With LDA, we obtain for CO₁₄ (space group R3̄m, #166) a computed Eg of 4.23 eV.
Calculations on InPd₂Np₂ (space group P4/mbm, #127) with HSE (remark: not the ground state) yield a computed Eg of 0.00 eV.
Calculations on cubic perovskite VCaO₃ with GGA-PBEsol yield a near-Fermi-level density of states (DOS, window half-width ≈ 0.2 eV) of 0.302 states/eV per atom, a spin polarization P close to the Fermi level of 9.32 % and a maximum local spin moment of 0.206 μB.
Calculations on In₃Se₂S₂ (space group C2/m, #12) with vdW-DF (remark: doubtful: it includes the strain energy of another functional's geometry) yield a ΔEf of -0.53 eV atom⁻¹.